Computed values

formula	symmetry	system	functional	remark	¹⁷⁷Hf Fermi contact hyperfine interaction [MHz]	dipolar ¹⁷⁷Hf hyperfine coupling constant T (A∥ = a<sub>iso</sub> + 2T) [MHz]
monoclinic hafnium dioxide	P2<sub>1</sub>/c	C<sub>O</sub>-Li<sub>i</sub> associate, charge 0, spin 1/2, on the O site with 4 Hf at a mean 2.20 Å, about C1 symmetry, nucleus: Hf with 6 O at 2.03 to 2.25 Å and 1 C at 2.31 Å, 2.31 Å from the atom with the most spin	PBEsol on HSE06 geometries	the isotropic part lacks core polarization	100	16.9